Simulation summary

## quartz (SiO₂) [P3₂21], arsenic–arsenic defect pair (As_{Si}–As_{Si}), charge +1, spin 1/2, about C1 symmetry, nucleus: Si with 4 O at 1.61 to 1.64 Å, 3.19 Å from the atom with the most spin
hybrid DFT (HSE06) results
remark: this charge is never the stable one; the isotropic part lacks core polarization
isotropic HFCC of ²⁹Si: -29.6 MHz
anisotropic part b of the silicon-29 hyperfine interaction (where A∥ = a + 2b): -2.17 MHz

## diamond cubic Si [Fd3̄m], interstitial iron (Feᵢ), charge 0, spin 1, about Td symmetry, nucleus: Si with 4 Si at 2.35 to 2.38 Å and 1 Fe at 2.74 Å, 2.74 Å from the atom with the most spin, mean of 6 alike
DD-PBE0 on HSE06 geometries results
remark: the isotropic part lacks core polarization
isotropic HFCC of ²⁹Si: -6.42 MHz
anisotropic part b of the silicon-29 hyperfine interaction (where A∥ = a + 2b): 0.86 MHz